First-principles data

PBEsol+D3(BJ) run on ordered Ga0.5Al0.5Sb (space group #115), +2.4% biaxial strain in the (001) plane (remark: doubtful: the gap is so narrow that the bands may be inverted) finished: hole eff. mass (directional harmonic avg.) = 0.084 m_0
r2SCAN+D3(BJ) run on ordered In0.25Ga0.75P (space group #115) finished: hole eff. mass (directional harmonic avg.) = 0.225 m_0
GLLB-SC run on MgSiO3 ilmenite, at 3 GPa finished: hole eff. mass (directional harmonic avg.) = 2.738 m_0
DFT (PBE) run on ZB GaAs, -3% biaxial strain in the (111) plane finished: hole eff. mass (directional harmonic avg.) = 0.059 m_0, strain energy = 21.36 meV per atom, average in-plane stress (tensile positive) = -4.958 GPa [experiment: unstrained GaAs (F-43m): hole mass 0.5 m_e (averaged)]
r2SCAN meta-GGA run on Cd2MgSe3 (space group #119) finished: hole eff. mass (directional harmonic avg.) = 0.350 m_0
PBE+D3(BJ) run on ZnMg2O3 (space group #139), +0.75% biaxial strain in the (001) plane finished: hole eff. mass (directional harmonic avg.) = 0.867 m_0, strain energy = 0.892 meV per atom, average in-plane stress (tensile positive) = 2.211 GPa
DFT-LDA run on rutile SnO2 (space group P42/mnm), +1.5% biaxial strain in the (001) plane finished: hole eff. mass (directional harmonic avg.) = 1.480 m_0, strain energy = 5.020 meV per atom, average in-plane stress (tensile positive) = 4.462 GPa
DFT-LDA run on zinc-blende BeS (space group F-43m) finished: hole eff. mass (directional harmonic avg.) = 0.447 m_0
DFT-LDA run on rock-salt CsF (space group Fm-3m), -3% biaxial strain in the (001) plane finished: hole eff. mass (directional harmonic avg.) = 1.380 m_0, strain energy = 12.18 meV per atom, average in-plane stress (tensile positive) = -2.864 GPa
DFT (PBEsol) run on antifluorite Rb2Se (space group Fm-3m) (remark: doubtful) finished: hole eff. mass (directional harmonic avg.) = 2.358 m_0
r2SCAN meta-GGA run on antifluorite Li2Te (space group Fm-3m) finished: hole eff. mass (directional harmonic avg.) = 0.500 m_0
optB88-vdW run on BaF2 (space group #225), on the lattice of PbF2 finished: hole eff. mass (directional harmonic avg.) = 3.373 m_0
DFT (PBE) run on iron pyrite (FeS2) (remark: doubtful) finished: hole eff. mass (directional harmonic avg.) = 5.789 m_0
DFT (PBEsol) run on InBr (space group Cmcm), on the lattice of InI finished: hole eff. mass (directional harmonic avg.) = 0.371 m_0
DFT (PBE) run on ordered Ba0.5Sr0.5Cl2 (space group #123) finished: hole eff. mass (directional harmonic avg.) = 1.196 m_0, energy of mixing ΔE_mix (reference states: SrCl2 and BaCl2, both in space group Fm-3m) = 7.947 meV per atom
PBE+D3 run on ordered Ga0.25Al0.75N (space group #121) (remark: doubtful) finished: hole eff. mass (directional harmonic avg.) = 0.620 m_0